DFT results

Crystal  Space group  System  observed  Functional  Remark  Result
Ga2B2N3P  Cm  on the lattice of Al2B2N3P  -  RPBE  -  direction-averaged hole mass mh (harmonic mean) 0.480 m0
HfGeO4 (hafnium germanate)  Cmmm  -  -  PW91  -  direction-averaged hole mass mh (harmonic mean) 1.748 m0
HfO6SnSr2  C2/m  -  -  optB88-vdW  doubtful  direction-averaged hole mass mh (harmonic mean) 2.206 m0
4H-silicon carbide  P6_3mc  -  hole mass 1 m_e (4H, density-of-states)  PBE+D3  -  direction-averaged hole mass mh (harmonic mean) 0.627 m0
ordered W0.5Mo0.5Te2  C2/m  uniaxial strain ε = +1.5% along [010]  -  rev-vdW-DF2  doubtful  direction-averaged hole mass mh (harmonic mean) 1.419 m0
antifluorite sodium selenide  -  -  -  DFT-PBEsol  doubtful  direction-averaged hole mass mh (harmonic mean) 0.730 m0
Hf2O8TiZr  Pm  +4.5% biaxial (010) strain at constant perpendicular cell length  -  DFT-PBEsol  doubtful  direction-averaged hole mass mh (harmonic mean) 1.317 m0; strain energy per atom 50.77 meV per atom
ordered MoS1.5Te0.5  Imm2  -  -  DFT (LDA)  -  direction-averaged hole mass mh (harmonic mean) 2.348 m0
B-niobium pentoxide  -  uniaxial strain ε = -1% along [010]  -  DFT-PBEsol  -  direction-averaged hole mass mh (harmonic mean) 3.366 m0
W3MoSe8  Imm2  +0.5% biaxial strain in the (001) plane  -  GFN1-xTB (tight binding)  -  direction-averaged hole mass mh (harmonic mean) 0.810 m0; strain energy per atom 0.394 meV per atom; mean in-plane stress σ∥ (positive = tensile) 0.627 GPa
Mg2O6SnZr  Fm-3m  -  -  DFT-r2SCAN  doubtful  direction-averaged hole mass mh (harmonic mean) 1.487 m0
AlGaInSb3  Cm  Cm-type order, 57% pairs of dissimilar atoms  -  DFT-r2SCAN  -  direction-averaged hole mass mh (harmonic mean) 0.097 m0; energy difference ΔE with respect to the Cm arrangement having 71% dissimilar-atom pairs 6.391 meV per atom